Calculations on the band of the symmetric Ge-B stretch of BH2 bonded to two Ge (one mode per cell) at the reacting site after the step B2H6(g) → BH3* + BH3(g) (at the two atoms of one dimer (bare Ge and bare Ge)) on otherwise H-covered Si(001)-2×1, with its top layer of Ge (A$_{cell}$ = 2.4 nm²) with rev-vdW-DF2 (remark: not checked against measurements; the product may have lower forms) yield an I$_{IR}$ per cell (E ⊥ surface) of 0.6 km/mol.
Calculations on the band of the up-and-down vibration of H bonded to three Mo (mixed with the in-plane vibration of H bonded to three Mo; one mode per cell) at the reacting site before the step Cl* + H* → HCl (earlier: HCl dissociates at a bond to H) on bare Mo(110) (1.1 nm² cell) with PBEsol (remark: not checked against measurements) yield an I$_{IR}$ per cell (E ⊥ surface) of 0.2 km/mol.
With PBEsol, we obtain for the band of the antisymmetric Si-N stretch of NH bonded to two Si (one mode per cell) at the reacting site after the step N-H* + SiMe2(NMe2)2 → N-SiMe2(NMe2)* + HNMe2 on β-Si$_{3}$N$_{4}$(0001) with 6.0 NH$_{2}$/nm² and 6.0 NH/nm² (A$_{cell}$ = 1.5 nm²) (remark: not checked against measurements; the product may have lower forms) an I$_{IR}$ per cell (E ⊥ surface) of 100 km/mol.
Calculations on the band of the Hf-Cl stretch of Cl bonded to Hf (mixed with the skeletal bend at Hf bonded to three Cl and three O; skeletal bend at Hf bonded to Cl and six O; one mode per cell) at the reacting site before the step O-HfCl3* + H2O → O-HfCl2(OH)* + HCl (earlier: HfCl4 binds at O-H and loses Cl as HCl) on hydroxylated monoclinic HfO2(-111), with 2.3 terminal OH and 2.3 bridging OH per nm² (1.3 nm² cell) with rev-vdW-DF2 (remark: not checked against measurements; less sure, as it couples to atoms that were held) yield an I$_{IR}$ per cell (E ⊥ surface) of 15 km/mol.